Computed values

bare Ru(0001) against SiOCH (modelled by methylated amorphous SiO2 with 2.8 Si-CH3 and 1.4 OH per nm²), initial uptake of tricarbonyl(trimethylenemethane)ruthenium after the inhibitor acetylacetone (enol) (100 Pa; a full layer wherever it stays), precursor at 10 Pa by transition-state theory on r2SCAN+rVV10 (no better than guessing on published processes) (remark: this method missed its lab check on sticking probabilities; first steps on ideal surfaces, not a film's selectivity; one patch of a glass that a learned potential made; the limits are for a further step that takes 1 s or no time; the slab may have a lower form; this approach missed its lab check on selectivity; uptake on Ru(0001) is rough; uptake on SiOCH may be too low) -> lower limit of log_10[R_uptake(Ru(0001))/R_uptake(SiOCH)] at 250 °C 2.4, lower limit of log_10[R_uptake(Ru(0001))/R_uptake(SiOCH)] at 350 °C 2.0, upper estimate of log10 of the uptake rate on Ru(0001) relative to SiOCH at 250 °C 3.8, upper estimate of log10 of the uptake rate on Ru(0001) relative to SiOCH at 350 °C 5.3